Relaxed structures from a DFT study of Cd on Al's site at the Al core of the 30° Shockley partial in AlP (F-43m)

They can include metastable forms and reference structures, such as a clean host or a free molecule. Learned potentials proposed many of the starting structures, and made any amorphous part.

The defect in the perfect supercell (Al287CdP288, charge -1), relaxed in r2SCAN:
576
Lattice="20.1282 -18.9771 0 20.1282 18.9771 0 0 0 15.4947" pbc="T T T"
P 20.128 -16.606 -0.001
Al 22.363 -15.816 -0.001
P 15.654 -13.439 -0.001
P 22.361 -13.444 -0.001
Al 17.891 -12.651 -0.001
Al 24.598 -12.652 -0.001
P 11.181 -10.277 -0.001
P 17.89 -10.279 -0.001
P 24.594 -10.282 0
Al 13.418 -9.488 -0.001
Al 20.127 -9.489 -0.001
P 13.418 -7.116 -0.001
P 20.123 -7.118 -0.001
P 26.804 -7.117 0.015
Al 8.946 -6.324 -0.002
Al 15.654 -6.326 -0.001
Al 22.361 -6.327 -0.001
P 8.946 -3.952 -0.001
P 15.655 -3.954 -0.001
P 22.364 -3.954 -0.001
P 29.078 -3.956 -0.001
Al 4.471 -3.162 -0.001
Al 11.182 -3.161 -0.001
P 4.473 -0.791 -0.001
P 11.183 -0.79 -0.001
P 31.299 -0.759 0.015
P 38.021 -0.791 -0.002
Al 6.709 0.001 -0.001
Al 13.419 0.002 -0.002
P 6.709 2.371 -0.001
P 26.837 2.373 -0.001
P 33.546 2.379 0
Al 8.947 3.165 -0.001
Al 29.073 3.167 -0.001
Al 35.782 3.165 -0.001
P 29.072 5.54 -0.001
Al 17.89 6.328 -0.001
Al 31.309 6.327 -0.001
Al 13.434 9.487 0.022
Al 20.125 9.49 -0.001
Al 15.662 12.637 0.023
Al 20.126 18.975 -0.001
P 13.489 11.811 0.113
Al 19.007 -15.816 1.935
P 19.007 -13.443 1.936
P 25.72 -13.441 1.935
Al 14.535 -12.65 1.936
Al 21.244 -12.653 1.936
P 14.535 -10.278 1.936
P 21.242 -10.281 1.937
P 27.957 -10.277 1.934
Al 10.063 -9.487 1.935
Al 16.772 -9.489 1.936
Al 23.479 -9.49 1.936
P 10.064 -7.115 1.935
P 16.77 -7.117 1.936
P 23.466 -7.118 1.942
P 30.193 -7.112 1.93
Al 12.3 -6.324 1.935
Al 19.008 -6.327 1.936
Al 25.701 -6.327 1.943
Al 32.448 -6.339 1.945
P 5.592 -3.952 1.935
P 12.3 -3.953 1.935
P 19.01 -3.955 1.935
P 25.717 -3.953 1.938
P 32.424 -3.957 1.93
Al 7.827 -3.161 1.936
Al 14.537 -3.162 1.935
Al 21.248 -3.164 1.935
Al 27.961 -3.167 1.929
Al 34.659 -3.171 1.928
P 1.12 -0.79 1.936
P 7.828 -0.79 1.936
P 14.537 -0.791 1.935
P 21.247 -0.792 1.935
P 27.953 -0.789 1.938
P 34.663 -0.793 1.934
Al 3.354 0.001 1.936
Al 10.064 0.001 1.936
Al 16.775 -0.002 1.934
Al 23.485 -0.001 1.934
Al 30.186 0.017 1.943
Al 36.897 -0.004 1.934
P 3.355 2.373 1.936
P 10.064 2.371 1.936
P 16.775 2.368 1.934
P 23.483 2.372 1.935
P 30.186 2.388 1.942
P 36.9 2.371 1.935
Al 5.592 3.165 1.935
Al 12.301 3.165 1.936
Al 19.01 3.163 1.935
Al 25.72 3.162 1.935
Al 32.427 3.166 1.936
P 12.301 5.532 1.935
P 19.011 5.533 1.934
P 25.719 5.536 1.935
P 32.427 5.539 1.937
Al 7.83 6.331 1.933
Al 14.545 6.311 1.945
Al 21.246 6.326 1.935
Al 27.954 6.329 1.935
P 21.248 8.698 1.934
P 27.955 8.701 1.935
Al 10.07 9.496 1.928
Al 16.775 9.488 1.94
Al 23.482 9.489 1.935
P 23.487 11.862 1.934
Al 19.026 12.649 1.945
Al 25.72 12.653 1.935
P 19.013 15.024 1.935
Al 21.245 15.814 1.936
P 14.55 8.668 1.952
P 16.806 11.859 1.952
P 20.127 -16.606 3.872
Al 22.363 -15.814 3.872
P 15.653 -13.443 3.873
P 22.364 -13.442 3.872
Al 17.889 -12.653 3.873
Al 24.602 -12.65 3.872
P 11.18 -10.277 3.873
P 17.888 -10.281 3.873
P 24.601 -10.278 3.872
Al 13.417 -9.488 3.873
Al 20.125 -9.49 3.873
Al 26.84 -9.486 3.87
P 13.416 -7.116 3.872
P 20.12 -7.118 3.875
P 26.834 -7.115 3.873
Al 8.947 -6.324 3.872
Al 15.653 -6.326 3.872
Al 22.356 -6.326 3.877
Al 29.078 -6.328 3.865
P 8.947 -3.952 3.872
P 15.654 -3.954 3.872
P 22.362 -3.954 3.873
P 29.073 -3.954 3.871
P 35.782 -3.956 3.87
Al 4.473 -3.161 3.873
Al 11.183 -3.162 3.872
Al 17.892 -3.165 3.871
Al 24.602 -3.163 3.872
Al 31.314 -3.167 3.865
P 4.474 -0.789 3.873
P 11.183 -0.791 3.873
P 17.893 -0.795 3.871
P 24.599 -0.79 3.873
P 31.307 -0.789 3.873
P 38.018 -0.793 3.872
Al 6.71 0.003 3.873
Al 13.419 0 3.872
Al 20.129 -0.001 3.871
Al 26.837 -0.001 3.872
Al 33.545 -0.004 3.87
P 6.71 2.374 3.873
P 13.42 2.37 3.872
P 20.129 2.37 3.871
P 26.835 2.374 3.873
P 33.544 2.372 3.872
Al 8.947 3.167 3.872
Al 15.659 3.154 3.875
Al 22.365 3.162 3.871
Al 29.07 3.171 3.877
Al 35.781 3.16 3.872
P 8.947 5.537 3.872
P 15.663 5.519 3.879
P 22.366 5.534 3.871
P 29.07 5.543 3.875
Al 11.186 6.331 3.871
Al 17.895 6.323 3.874
Al 24.601 6.326 3.871
Al 31.308 6.328 3.873
P 11.184 8.7 3.87
P 17.899 8.693 3.875
P 24.603 8.699 3.871
Al 13.425 9.488 3.872
Al 20.131 9.487 3.874
Al 26.837 9.492 3.871
P 13.422 11.859 3.892
P 20.145 11.859 3.879
P 26.841 11.864 3.871
Al 15.658 12.645 3.872
Al 22.374 12.652 3.875
P 22.367 15.025 3.873
Al 17.888 15.809 3.871
Al 20.125 18.975 3.872
Al 19.007 -15.816 5.809
P 19.008 -13.443 5.809
P 25.72 -13.44 5.809
Al 14.534 -12.653 5.809
Al 21.245 -12.652 5.809
P 14.534 -10.28 5.809
P 21.245 -10.28 5.809
P 27.957 -10.277 5.809
Al 10.062 -9.486 5.809
Al 16.77 -9.49 5.809
Al 23.483 -9.488 5.809
P 10.064 -7.114 5.809
P 16.767 -7.118 5.809
P 23.479 -7.116 5.809
P 30.189 -7.113 5.809
Al 12.3 -6.325 5.809
Al 19.003 -6.327 5.809
Al 25.72 -6.327 5.809
Al 32.431 -6.328 5.809
P 5.594 -3.951 5.809
P 12.3 -3.953 5.809
P 19.008 -3.955 5.809
P 25.718 -3.953 5.809
P 32.425 -3.952 5.809
Al 7.829 -3.16 5.809
Al 14.537 -3.163 5.809
Al 21.245 -3.163 5.809
Al 27.959 -3.166 5.809
Al 34.663 -3.17 5.809
P 1.118 -0.791 5.809
P 7.829 -0.789 5.809
P 14.538 -0.793 5.809
P 21.245 -0.791 5.809
P 27.954 -0.791 5.809
P 34.663 -0.793 5.809
Al 3.353 0.001 5.809
Al 10.065 0.003 5.809
Al 16.776 -0.007 5.809
Al 23.482 0 5.809
Al 30.192 -0.002 5.809
Al 36.898 -0.005 5.809
P 3.355 2.373 5.809
P 10.065 2.374 5.809
P 16.779 2.36 5.809
P 23.481 2.373 5.809
P 30.189 2.374 5.809
P 36.9 2.37 5.809
Al 5.591 3.166 5.809
Al 12.303 3.166 5.809
Al 19.012 3.16 5.809
Al 25.717 3.164 5.809
Al 32.426 3.161 5.809
P 12.302 5.535 5.809
P 19.015 5.53 5.809
P 25.718 5.537 5.809
P 32.426 5.535 5.809
Al 7.83 6.33 5.809
Al 14.541 6.323 5.809
Al 21.249 6.324 5.809
Al 27.952 6.332 5.809
P 14.542 8.691 5.809
P 21.253 8.695 5.809
P 27.954 8.704 5.809
Al 10.069 9.493 5.809
Al 16.776 9.487 5.809
Al 23.486 9.489 5.809
P 16.781 11.859 5.809
P 23.495 11.861 5.809
Al 19.014 12.649 5.809
Al 25.726 12.654 5.809
P 19.01 15.023 5.809
Al 21.245 15.813 5.809
P 20.127 -16.606 7.746
Al 22.363 -15.814 7.746
P 15.653 -13.443 7.746
P 22.364 -13.442 7.746
Al 17.889 -12.653 7.746
Al 24.602 -12.65 7.746
P 11.18 -10.277 7.746
P 17.888 -10.281 7.746
P 24.601 -10.278 7.746
Al 13.417 -9.488 7.746
Al 20.125 -9.49 7.745
Al 26.84 -9.486 7.748
P 13.416 -7.116 7.746
P 20.12 -7.118 7.744
P 26.834 -7.115 7.745
Al 8.947 -6.324 7.747
Al 15.652 -6.326 7.747
Al 22.356 -6.326 7.742
P 8.947 -3.952 7.746
P 15.654 -3.954 7.747
P 22.362 -3.954 7.745
P 29.073 -3.953 7.747
P 35.782 -3.956 7.748
Al 4.473 -3.161 7.746
Al 11.183 -3.162 7.746
Al 17.892 -3.165 7.747
Al 24.602 -3.163 7.746
P 4.474 -0.789 7.746
P 11.183 -0.791 7.746
P 17.893 -0.795 7.748
P 24.599 -0.79 7.745
P 31.307 -0.789 7.745
P 38.018 -0.793 7.747
Al 6.71 0.003 7.746
Al 13.42 0 7.746
Al 20.129 -0.001 7.747
Al 26.837 -0.001 7.746
Al 33.544 -0.004 7.748
P 6.71 2.374 7.746
P 13.42 2.37 7.746
P 20.129 2.37 7.747
P 26.835 2.374 7.745
P 33.544 2.372 7.746
Al 8.947 3.167 7.746
Al 15.659 3.154 7.743
Al 22.365 3.162 7.747
Al 29.07 3.171 7.742
Al 35.781 3.16 7.746
P 8.947 5.537 7.747
P 15.663 5.519 7.739
P 22.366 5.534 7.747
P 29.07 5.543 7.744
Al 11.186 6.331 7.747
Al 17.895 6.323 7.744
Al 24.601 6.326 7.747
Al 31.308 6.328 7.745
P 11.184 8.7 7.748
P 17.899 8.693 7.744
P 24.603 8.699 7.747
Al 13.425 9.488 7.746
Al 20.131 9.487 7.744
Al 26.837 9.492 7.747
P 13.422 11.859 7.726
P 20.145 11.859 7.739
P 26.841 11.864 7.748
Al 15.658 12.646 7.746
Al 22.374 12.652 7.743
P 22.367 15.025 7.746
Al 17.888 15.809 7.747
Al 20.125 18.975 7.746
Al 29.078 -6.328 7.753
Al 31.314 -3.166 7.753
Al 19.007 -15.816 9.683
P 19.007 -13.443 9.682
P 25.72 -13.441 9.683
Al 14.535 -12.65 9.682
Al 21.244 -12.653 9.682
P 14.535 -10.278 9.682
P 21.242 -10.281 9.682
P 27.957 -10.277 9.684
Al 10.063 -9.487 9.683
Al 16.772 -9.489 9.683
Al 23.479 -9.49 9.682
P 10.064 -7.115 9.684
P 16.77 -7.117 9.683
P 23.466 -7.118 9.676
P 30.193 -7.112 9.688
Al 12.3 -6.325 9.683
Al 19.008 -6.327 9.683
Al 25.701 -6.327 9.675
Al 32.447 -6.339 9.673
P 5.592 -3.952 9.683
P 12.3 -3.953 9.683
P 19.01 -3.956 9.683
P 25.717 -3.953 9.68
P 32.424 -3.956 9.688
Al 7.827 -3.161 9.683
Al 14.537 -3.162 9.683
Al 21.247 -3.164 9.683
Al 27.961 -3.167 9.689
Al 34.659 -3.171 9.69
P 1.12 -0.79 9.682
P 7.828 -0.79 9.683
P 14.537 -0.791 9.683
P 21.247 -0.792 9.683
P 27.953 -0.789 9.68
P 34.663 -0.793 9.684
Al 3.354 0.001 9.683
Al 10.064 0.001 9.683
Al 16.775 -0.002 9.684
Al 23.485 -0.001 9.684
Al 30.186 0.017 9.675
Al 36.897 -0.004 9.685
P 3.355 2.373 9.682
P 10.064 2.371 9.682
P 16.775 2.368 9.684
P 23.483 2.372 9.684
P 30.186 2.388 9.676
P 36.9 2.371 9.683
Al 5.592 3.165 9.683
Al 12.301 3.165 9.683
Al 19.01 3.163 9.684
Al 25.72 3.162 9.683
Al 32.427 3.166 9.682
P 12.301 5.532 9.683
P 19.011 5.533 9.684
P 25.719 5.536 9.683
P 32.427 5.539 9.682
Al 7.83 6.331 9.685
Al 14.545 6.311 9.673
Al 21.246 6.326 9.684
Al 27.954 6.328 9.683
P 14.55 8.668 9.666
P 21.248 8.698 9.684
P 27.955 8.701 9.683
Al 10.07 9.496 9.69
Al 16.775 9.488 9.678
Al 23.482 9.489 9.683
P 16.806 11.859 9.666
P 23.487 11.862 9.684
Al 19.026 12.649 9.673
Al 25.72 12.653 9.684
P 19.013 15.024 9.683
Al 21.245 15.814 9.683
P 13.489 11.81 11.505
P 20.128 -16.606 11.619
Al 22.363 -15.816 11.619
P 15.654 -13.439 11.619
P 22.361 -13.444 11.619
Al 17.891 -12.651 11.619
Al 24.598 -12.652 11.619
P 11.181 -10.277 11.62
P 17.89 -10.279 11.619
P 24.594 -10.282 11.618
Al 13.418 -9.488 11.62
Al 20.127 -9.489 11.619
Al 26.833 -9.488 11.622
P 13.418 -7.116 11.62
P 20.123 -7.118 11.619
P 26.803 -7.117 11.603
Al 8.946 -6.324 11.62
Al 15.654 -6.326 11.62
Al 22.361 -6.327 11.619
Al 29.048 -6.339 11.626
P 8.946 -3.952 11.62
P 15.655 -3.954 11.62
P 22.364 -3.954 11.62
P 29.078 -3.956 11.619
P 35.781 -3.958 11.624
Al 4.471 -3.162 11.62
Al 11.182 -3.161 11.62
Al 17.893 -3.164 11.62
Al 24.605 -3.166 11.62
Al 31.314 -3.134 11.627
P 4.473 -0.791 11.62
P 11.183 -0.79 11.62
P 17.893 -0.793 11.62
P 24.602 -0.792 11.62
P 31.299 -0.759 11.603
P 38.021 -0.791 11.62
Al 6.709 0.001 11.619
Al 13.419 0.002 11.62
Al 20.13 -0.001 11.62
Al 26.841 -0.002 11.62
Al 33.544 0.004 11.622
P 6.709 2.371 11.619
P 13.419 2.372 11.62
P 20.129 2.371 11.62
P 26.837 2.373 11.62
P 33.546 2.379 11.618
Al 8.947 3.165 11.619
Al 15.656 3.163 11.621
Al 22.365 3.163 11.62
Al 29.073 3.167 11.619
Al 35.782 3.165 11.619
P 8.946 5.533 11.62
P 15.656 5.53 11.621
P 22.365 5.535 11.62
P 29.072 5.54 11.62
Al 11.183 6.336 11.62
Al 17.89 6.328 11.62
Al 24.6 6.326 11.62
Al 31.309 6.327 11.62
P 11.185 8.701 11.624
P 17.891 8.698 11.62
P 24.601 8.699 11.62
Al 13.434 9.487 11.595
Al 20.125 9.49 11.62
Al 26.836 9.491 11.62
P 20.132 11.861 11.62
P 26.839 11.863 11.62
Al 15.662 12.637 11.595
Al 22.364 12.651 11.621
P 22.365 15.024 11.62
Al 17.881 15.809 11.62
Al 20.126 18.975 11.619
Al 19.014 -15.808 13.556
P 25.708 -13.454 13.557
P 19.011 -13.437 13.557
Al 14.536 -12.65 13.557
Al 21.247 -12.65 13.557
P 14.536 -10.278 13.557
P 21.244 -10.279 13.557
P 27.933 -10.308 13.556
Al 10.063 -9.487 13.557
Al 16.772 -9.489 13.557
Al 23.482 -9.489 13.556
Al 30.163 -9.489 13.556
P 30.05 -7.165 13.556
P 10.064 -7.115 13.557
P 16.771 -7.117 13.557
P 23.475 -7.117 13.556
Al 12.3 -6.325 13.557
Al 19.008 -6.327 13.557
Al 25.716 -6.33 13.556
Cd 32.425 -6.324 13.556
P 5.592 -3.952 13.557
P 12.3 -3.953 13.557
P 19.01 -3.955 13.557
P 25.721 -3.955 13.556
P 32.427 -3.804 13.556
Al 7.827 -3.161 13.557
Al 14.537 -3.162 13.557
Al 21.248 -3.165 13.556
Al 27.965 -3.17 13.556
Al 34.656 -3.136 13.556
P 1.116 -0.793 13.556
P 7.828 -0.79 13.557
P 14.537 -0.791 13.557
P 21.247 -0.792 13.556
P 27.957 -0.792 13.556
P 34.683 -0.76 13.556
Al 3.351 -0.003 13.557
Al 10.064 0.002 13.557
Al 16.775 -0.002 13.557
Al 23.485 -0.002 13.556
Al 30.194 0.005 13.556
Al 36.91 0.015 13.556
P 3.35 2.367 13.557
P 10.065 2.372 13.557
P 16.775 2.368 13.556
P 23.483 2.371 13.556
P 30.189 2.38 13.556
P 36.908 2.386 13.557
Al 5.586 3.156 13.557
Al 12.301 3.168 13.557
Al 19.01 3.164 13.556
Al 25.72 3.162 13.556
Al 32.428 3.165 13.556
P 12.301 5.536 13.556
P 19.01 5.535 13.556
P 25.719 5.536 13.556
P 32.427 5.539 13.557
Al 7.815 6.312 13.556
Al 14.537 6.335 13.556
Al 21.245 6.327 13.556
Al 27.954 6.329 13.556
P 14.533 8.699 13.556
P 21.246 8.698 13.556
P 27.955 8.701 13.557
Al 16.765 9.494 13.556
Al 23.481 9.489 13.557
P 16.77 11.863 13.556
P 23.486 11.861 13.556
Al 19.001 12.648 13.556
Al 25.72 12.653 13.557
P 19.008 15.022 13.556
Al 21.241 15.811 13.556
Al 26.833 -9.488 15.491
Al 29.048 -6.339 15.486
P 35.781 -3.958 15.489
Al 17.893 -3.164 15.493
Al 24.605 -3.166 15.492
Al 31.314 -3.134 15.486
P 17.893 -0.793 15.493
P 24.602 -0.792 15.493
Al 20.13 -0.001 15.493
Al 26.841 -0.002 15.492
Al 33.544 0.004 15.491
P 13.419 2.371 15.493
P 20.129 2.371 15.493
Al 15.656 3.163 15.492
Al 22.365 3.163 15.493
P 8.946 5.533 15.493
P 15.656 5.53 15.492
P 22.365 5.535 15.493
Al 11.184 6.337 15.493
Al 24.6 6.326 15.493
P 11.185 8.701 15.489
P 17.891 8.698 15.493
P 24.601 8.699 15.493
Al 26.836 9.491 15.493
P 20.132 11.861 15.492
P 26.839 11.863 15.493
Al 22.364 12.651 15.492
P 22.365 15.024 15.493
Al 17.881 15.809 15.493
